At the r²SCAN+rVV10 level, Pb3Sb2Te2S4 in R-3m, no. 166 shows an elongation of the crystal's equilibrium form of 1, an equilibrium morphology flatness of 2.48, a percentage of total facet area from the dominant form in the equilibrium morphology of 49 %, a weighted surface energy of the Wulff shape of 0.28 J/m^2, an E_f of a 5 nm nanoparticle of -0.375 eV per atom and a sphericity of the Wulff shape of 0.78.